Simulation summary

DFT (PBE) gives tetragonal Nb2YKO6 (P4/mmm) a volume of 13 Å³ per atom.